Computed values

## InAl2GaO6 (R3)
PBE results
remark: doubtful
hole mass (harmonic mean over directions): 1.625 m_e

## W2MoTe2S2Se2, atomically thin sheet
WC results
remark: doubtful
hole mass (harmonic mean over directions): 0.492 m_e

## GeSb2SeTe3 (R3m)
LDA results
remark: doubtful: the gap is so narrow that the bands may be inverted
hole mass (harmonic mean over directions): 0.115 m_e

## Cs2LiGaH4F2 (No. 12)
r2SCAN results
remark: doubtful
hole mass (harmonic mean over directions): 1.077 m_e